Calculated properties

| crystal | system | theory | remark | lower limit on the imaginary-mode frequency νi at the saddle point [1/cm] |
|---|---|---|---|---|
| F-covered Si(110) with one adatom bound to each topmost Si | etch step F2(g) → F (on the site's own Si and its neighbour Si) + F (on the site's own Si), with the surface's Si-Si parted (the first reaction of F2 near the Si-Si back bond of (*Si)(*SiF)SiF2; once the site has reacted with 1 F2), 1.25 nm² slab model | r²SCAN+rVV10 | so low a frequency is only rough | 160 |
| α-cristobalite SiO2(101) with 4.9 Cl per nm² | etch step (*O)2SiCl2 + HCl(g) → (*O)SiCl3 + *OH (HCl breaking the Si-O back bond; once the site has reacted with 1 HCl), 1.63 nm² cell | r²SCAN+rVV10 | so low a frequency is only rough | 113 |